DFT results

| compound | space group | system | functional | surface energy [J/m²] |
|---|---|---|---|---|
| HfTi5N6 | C2/m | (131) surface | DFT-r2SCAN | 1.5 |
| SiY2 (132) | Cmcm | - | DFT-PBEsol | 1.2 |
| ilmenite MgO3Sn (10-14) | - | - | DFT-r2SCAN | 1.3 |
| Bi2MgSn (114) | I-42d | - | r2SCAN+rVV10 | 0.5 |
| As2GaNi8 (110) | Immm | without spin polarization | DFT-PBEsol | 1.7 |
| Hf2Si2Ta (201) | P4/mbm | - | DFT-r2SCAN | 2.3 |
| BaGd2NiO5 | Immm | (011) surface | r2SCAN+U+rVV10 | 1.3 |
| CuHg2InS4 (010) | Pmn2_1 | - | r2SCAN+rVV10 | 0.4 |
| NbW (001) | Cmmm | - | DFT-r2SCAN | 2.9 |
| Ge2RhZr2 (31-1) | C2/m | - | DFT-r2SCAN | 1.7 |
| Ca2OsAl3 | P63/mmc | (21-30) surface | DFT-r2SCAN | 1.1 |
| BBaS3 (112) | P1 | - | r2SCAN+rVV10 | 0.3 |
| Zn16TeSe15 | Cm | (010) surface | DFT-r2SCAN | 0.4 |
| Bi3O7Pt (121) | C222_1 | - | r2SCAN+rVV10 | 0.8 |
| AlAu2Pd8 (010) | C2/m | - | DFT-r2SCAN | 1.6 |
| CoSiV6 (221) | Pm-3 | without spin polarization | DFT-r2SCAN | 2.9 |